Crystal & Symmetry & System & Theory & Transition level above valence band (+2/0) [eV] & Transition level below conduction band (+2/0) [eV] & Transition level above valence band (0/-1) [eV] & Transition level below conduction band (0/-1) [eV] & Transition level above valence band (-1/-2) [eV] & Transition level below conduction band (-1/-2) [eV] \\
\hline
ScIn(BO$_{3}$)$_{2}$ & R-3 & O vacancy defect & HSE & 3.05 & 2.93 & 5.45 & 0.53 & 5.45 & 0.53 \\